Computed values

formula	space group	method	calculated band-gap energy [eV]
Pd3Se	Cmcm, No. 63	HSE06	0.00